| crystal | space group | system | theory | remark | κ_lat perpendicular to c at room temperature [W/(m·K)] | κ_L ∥ c at room temperature [W/(m·K)] |
|---|---|---|---|---|---|---|
| 4H-SiC | P63mc | Ga on C's site, 4H polytype, hexagonal (h) C site, charge -1, no free-carrier scattering, 1e20 defects/cm³ | HSE06 (partly with r²SCAN force constants) + T-matrix and Boltzmann transport | the same calculation in r2SCAN missed its lab check on dopants that give free carriers; the defect's scattering is probably a little low | 187 | 168 |
| aluminium nitride | - | B_{Al} defect, neutral, defect concentration 1 × 10²⁰ cm⁻³ | HSE06 (partly with r²SCAN force constants) + T-matrix and Boltzmann transport | the same calculation in r2SCAN missed its lab check | 265 | 243 |